Calculated properties

Compound; Symmetry; System; Theory; Remark; Incompressibility [GPa]
C₁₇H₁₀N₅O₈Se₄; #2; lattice fixed to that of C₁₇H₁₀N₅O₈S₄; r2SCAN+D3(BJ); -; 18
Nb₂In; #139; -; hybrid DFT (HSE06); -; 144
MgIn₂S₃; #164; -; DFT (r2SCAN); -; 68
Hf4MoIr3; I4/mmm; -; DFT (r2SCAN); -; 213
CsNa₂As; #225; -; MACE-MPA-0 (machine-learned potential); -; 21
ordered Sn₀.₅Ge₀.₂₅Si₀.₂₅; #160; -; PET-MAD-S 1.6 (machine-learned potential); -; 53
VCu3; P63/mmc; -; MACE-MPA-0 (machine-learned potential); not the ground state; 131
Hf₂TaSi₂Ge; #65; -; DFT-PBEsol; -; 145
PbB₂HfO₆; #148; -; DFT (r2SCAN); -; 118
NpS; #221; -; DFT-PBEsol; -; 109
CoPd3; Cmmm; -; DFT-PBEsol; -; 206
AgSe₂O₅; #15; -; SevenNet-l3i5+D3(BJ) (machine-learned potential); -; 20